Task: estimate the r²SCAN result for S grain-boundary diffusion in fcc Rh along the Σ5 (310)[001] symmetric tilt boundary (remark: this method missed its lab check).
Answer: segregation energy referenced to the solute's lowest-energy site in bulk Rh (negative values favor segregation) -1.83 eV

Task: estimate the HSE06 result for Ru at the Ti position in antiferrodistortive TiSrO$_{3}$ (charge +2, spin 1, about C1 symmetry, nucleus: O with 1 Ru at 1.87 Å, 1 Ti at 2.12 Å and 3 Sr at 2.71 to 2.81 Å, 1.87 Å from the atom with the most spin) (remark: some of the distortion may be the host's own).
Answer: ¹⁷O principal hyperfine coupling constant (smallest in magnitude) 4.50 MHz, ¹⁷O HFC principal value A$_{ii}$ (second largest in magnitude) 8.50 MHz, ¹⁷O HFC principal value A$_{ii}$ (greatest in magnitude) -22.6 MHz and core contribution to the ¹⁷O Fermi contact term 5.50 MHz

Task: estimate the PBE0-D3(BJ)/SMD//B3LYP-D4 result for the aqueous cleavage of the Si-O bond of Si-OH at a corner of the cube Si8O12, whose other corners bear H (a cluster model of SiO2) by HF (3 further explicit waters, etchant at 1 mol/L, associative path) (remark: this method missed its lab check).
Answer: Gibbs energy change at 25 °C on going from the separated reactants to transition state 1 (Si-F formation accompanied by 2 H transfers) 61.0 kJ/mol, relative Gibbs energy of intermediate 1 (adduct, 25 °C, separated reactants = 0) 58.2 kJ/mol, free energy at 25 °C of the second activated complex (2 hydrogen transfers) relative to the sum of the individual reactant free energies 63.5 kJ/mol and second-intermediate free energy referenced to the free reactants (adduct, 25 °C) 50.6 kJ/mol

Q: What does r²SCAN give for Zn at the Al position adjacent to C at the Al position in sapphire (Al$_{2}$O$_{3}$) (lowest-energy configuration for each charge state) (remark: the supercell may bias an open shell's anisotropy; not checked against measurements)?
A: The minimum eigenvalue of the elastic dipole tensor P(q = +1), electron chemical potential at the VBM (positive for a defect that expands the host) is 2.8 eV, the intermediate principal double-force moment of the defect (elastic dipole, positive = expansive), charge +1, Fermi level at the top of the valence band is 4.0 eV and the largest eigenvalue of the defect force-dipole tensor at charge +1, with the Fermi level at the valence band edge (positive when the defect expands the lattice) is 22.5 eV.

Q: What does ωB97M-V/SMD//B3LYP-D4 give for the first intermediate in the aqueous cleavage of the Al-P bond of AlCl2(H2O)-PH2 (a cluster model of AlP) by HCl (3 further explicit waters, etchant at 1 mol/L, its parts already together, a path on which the metal first binds the new group; at this point: with the bond whole and no new group other than water on the metal)?
A: The Wiberg bond index of the Al–P bond to the leaving group is 0.48, the partial charge on the central Al from IAO population analysis is 1.09 e and the IAO-derived partial atomic charge on the P being displaced is 0.24 e.

Task: estimate the r2SCAN+rVV10 result for the reaction N-H* + Y(MeCp)3 → N-Y(MeCp)2* + MeCpH (first ligand exchange) on β-Si$_{3}$N$_{4}$(0001) with NH$_{2}$ at 6.0 × 10¹⁴ cm⁻² and NH at 6.0 × 10¹⁴ cm⁻² (calculated in a cell of 1.50 square nanometers) (remark: this method missed its lab check on barriers).
Answer: energy barrier relative to the adsorbed reactants 1.73 eV, relative energy of the TS (separated reactants = 0) 0.62 eV, E$_{a}$,rev (from adsorbed products) 0.69 eV and maximum rise in energy from any state to a later one on the full reaction and desorption profile 1.73 eV

Q: What does r2SCAN-D4//ωB97X-D3(BJ) give for the gas-phase ligand exchange Ru(CH3)Cp(CO)2 + AlCl3 → RuCpCl(CO)2 + Al(CH3)Cl2 (remark: not checked against measurements; the saddle lies below the separated products)?
A: The H(TS) − H(separated reactants) at 298 K on the singlet (S = 0) surface is 43.6 kJ/mol.

Q: What does HSE06 give for F at the O position adjacent to F at the O position in m-ZrO$_{2}$ (charge +1, spin 1/2, on the O site with 3 Zr at a mean 2.09 Å and the O site with 3 Zr at a mean 2.09 Å, about C1 symmetry, nucleus: Zr with 7 O at 2.05 to 2.25 Å, 3.34 Å from the atom with the most spin)?
A: The local spin population from Voronoi analysis is 0.030 electrons, the s-projected spin magnetization within the atom's PAW sphere is 0.004 electrons and the d-orbital spin population in the atom's PAW sphere is 0.023 electrons.

Q: What does HSE06 (relaxed in HSE06) give for amorphous InGaZnO$_{4}$ (quenching rate = 3 K/ps) with one O atom replaced by F (host O site with Zn/Ga/In/In neighbours originally at 1.96/2.02/2.19/2.26 Å) (remark: a learned potential made the glass; not checked against measurements; one site in one model)?
A: The Fermi level, counted upwards from the conduction band minimum, at which the ion takes two electrons and parts into a neutral O vacancy and a distant ion (charge +1) is 0.63 eV.

Q: What does r²SCAN give for an O atom (bonded to 1 Ga and 2 Zn; 2.94 Å from the defect) at an O vacancy holding one H (charge +1; as H on metal; the missing O was bonded to 1 Ga and 3 Zn; nearest metals Ga at 1.7 Å, Zn at 2.2 Å, Zn at 2.3 Å, Zn at 2.6 Å and Zn at 3.4 Å) in amorphous ternary oxide containing gallium and zinc in a mole ratio of 1 to 2 (remark: such values missed their lab check; a learned potential made the glass)?
A: The ¹⁷O quadrupole coupling constant (C_Q) is 4.60 MHz and the asymmetry η$_{Q}$ of the quadrupole coupling tensor is 0.19.

Task: estimate the r2SCAN+rVV10 result for the reaction Sn(dmae)2* + 2 F* → Sn vacancy + SnF2(dmae)2(g) (dmae = 2-dimethylaminoethoxide) at a top Sn atom (originally bonded to 5 O and 1 F) on rutile-structured SnO$_{2}$(110) after surface fluorination to 9.3 F/nm² (simulation cell with a 1.29 nm² cross-section parallel to the surface) (remark: not checked against measurements; a ligand is more a radical than an anion; a state may be metastable; its electronic state is in doubt; sensitive to the slab's thickness).
Answer: energy cost of releasing the etch product from the surface into the gas phase 3.53 eV

Q: What does harmonic transition-state theory on RPBE//rev-vdW-DF2 give for I transfer from adsorbed SiBr$_{2}$I$_{2}$ to the Si/Ti-terminated C54-TiSi$_{2}$(131) surface (unit cell with a < b < c) to give SiBr$_{2}$I* and I* (remark: it probably has a faster way to split; a reactant or product has no intact minimum; further bonds break past the saddle)?
A: The log10 of the reverse rate constant in s⁻¹ at 300 °C, per site at unit coverages is -1.3.

Q: What does r2SCAN with semicore states give for an O atom (bonded to 2 Ga and 1 Zn at 1.84 to 1.98 Å) in In-Ga-Zn oxide (amorphous, 1:3:2 metal atomic ratio) (non-defective cell, melt-quench realization 8) (remark: such values missed their lab check; a learned potential made the glass)?
A: The ¹⁷O quadrupole coupling constant (C_Q) is 5.65 MHz.

Q: What does DD-PBE0 on HSE06 geometries give for the Ga vacancy adjacent to O at the P position in zinc blende GaP (F-43m) (charge 0, spin 1, about C3v symmetry, nucleus: Ga with 4 P at 2.36 to 2.37 Å, 4.65 Å from the atom with the most spin, mean of 3 alike)?
A: The local spin population from Voronoi analysis is -0.001 electrons.

Q: What does HSE06-D3//r2SCAN+rVV10 give for N$_{2}$ adsorbed on monolayer WS$_{2}$ (freestanding) (adsorbed as the whole molecule, 0.72 per square nanometre) (remark: not checked against measurements)?
A: The adsorbate binding energy E$_{b}$ (more negative = stronger binding) is -0.15 eV.

Task: estimate the ωB97M-V/SMD//B3LYP-D4 result for the aqueous oxidation of the Si-Si bond of Si(OH)3-SiH2CH3 (a cluster model of carbon-doped silicon) by HO2⁻ (stepwise oxidation mechanism, 3 additional explicit waters, etchant concentration 1 mol/L) (remark: this method missed its lab check).
Answer: Gibbs free energy barrier at 25 °C (largest rise from the reactants or any preceding minimum) 40.4 kJ/mol, log10 of the pseudo-first-order Eyring rate constant per bond in s⁻¹ at 25 °C and 1 mol/L etchant 5.7 and log10 of the dilute-limit bimolecular TST rate constant per bond in M⁻¹ s⁻¹ at 25 °C 7.7

Q: What does LAK on r2SCAN geometries give for an In atom (bonded to 5 O; to 6 O without the defect; 2.26 Å from the defect) at an O vacancy (charge +2; the missing O was bonded to 3 In; nearest metals In at 2.3 Å, In at 2.5 Å, In at 3.2 Å, In at 3.6 Å and In at 3.7 Å) in amorphous ternary oxide containing indium and zinc in a mole ratio of 5 to 1 (remark: such values missed their lab check, which had only other elements; a learned potential made the glass; includes a lasting rearrangement of the glass)?
A: The quadrupole coupling constant C_Q of ¹¹⁵In is 292 MHz.

Task: estimate the r2SCAN+rVV10 result for the reaction Hf-O + NH3 → Hf-NH2 + H-O of one molecule with one Hf-O bond in Hf$_{2}$Si$_{2}$O$_{5}$N$_{2}$ in non-crystalline form (at one 1.89 Å bond picked as typical, with the attacked Hf bonded to 3 O and 2 N, and the leaving O to 1 Si and 1 Hf at an angle of 157° to the bond, in the product) (remark: a learned potential made the glass; the attacked bond doesn't fully break).
Answer: Hf(attacked)–O(leaving) distance 2.04 Å, interatomic distance from the attacked Hf center to the N of the reacting molecule 2.10 Å, separation of the migrating hydrogen from the molecule-derived nitrogen 3.48 Å and distance between the leaving-group oxygen and the transferring hydrogen 1.03 Å

Q: What does r²SCAN give for an extra Co atom in densified amorphous SiO$_{2}$ (q = +2, midgap Fermi level, mean over the most stable site in each supercell) (remark: not checked against measurements; the glass is a bond-switching model)?
A: The solution energy with bulk cobalt as the reference state is 3.42 eV and the solution energy (atomic Co reference) is -1.21 eV.

Task: estimate the harmonic transition-state theory on RPBE//rev-vdW-DF2 result for the reaction ZrBr2* → ZrBr* + Br* on Al-terminated D023-ZrAl3(110) (remark: the saddle has no imaginary mode on a rigid slab).
Answer: log10 k$_{fwd}$ (s⁻¹) at 200 °C 6.6, log10 k$_{fwd}$ (s⁻¹) at 300 °C 7.5, log10 k$_{fwd}$ (s⁻¹) at 400 °C 8.2 and log10 of the reverse rate constant in s⁻¹ at 300 °C, per site at unit coverages 7.5

Task: estimate the r²SCAN result for a Zn atom (bonded to 4 O and 1 H; to 4 O without the defect; 2.19 Å from the defect) at interstitial H (charge -1; as H on metal; nearest metals In at 1.7 Å, Zn at 2.2 Å, Ga at 3.0 Å, In at 3.1 Å and In at 3.5 Å) in In-Ga-Zn oxide (amorphous, 10:1:1 metal atomic ratio) (remark: not checked against measurements; a learned potential made the glass; usually not the lowest form at this charge; includes a lasting rearrangement of the glass; without the cell's charged background, about 0.2 eV higher per unit of positive charge; with the core hole its sign may differ).
Answer: Zn 1s BE shift (initial state only) vs. mean Zn BE of the defect-free film -0.25 eV and initial-state Zn 1s core-level binding energy shift relative to the same atom in the defect-free structure 0.18 eV

Q: What does r2SCAN+rVV10 on r2SCAN geometries give for Ir interstitial in a-CaMgSi$_{2}$O$_{6}$ (q = +3, midgap Fermi level, mean over the most stable site in each supercell) (remark: not checked against measurements; a learned potential made the glass)?
A: The solution energy with bulk iridium as the reference state is 4.91 eV and the solution energy (atomic Ir reference) is -2.67 eV.

Q: What does LAK on r2SCAN geometries give for a Ga atom (bonded to 5 O at 1.89 to 2.01 Å) in am-Ga$_{2}$O$_{3}$ (non-defective cell, melt-quench realization 5) (remark: such values missed their lab check; a learned potential made the glass)?
A: The quadrupole interaction constant C_Q of the ⁷¹Ga nucleus is 6.3 MHz.

Q: What does PBEsol give for the band of the bend of OH bonded to Hf and La (mixed with the bend of OH bonded to three La; one mode per cell) at the reacting site after the step O-HfCl3* + H2O → O-HfCl2(OH)* + HCl (earlier: HfCl4 binds at O-H and loses Cl as HCl) on hydroxylated h-La$_{2}$O$_{3}$(0001) (10.0 OH nm⁻²) (cell covering 1.2 square nanometres) (remark: not checked against measurements; one of several forms of this termination; the product may have lower forms; less sure, as it couples to atoms that were held; rough, from few k-points)?
A: The sum of the two in-plane components of the infrared intensity per cell is 270 km/mol.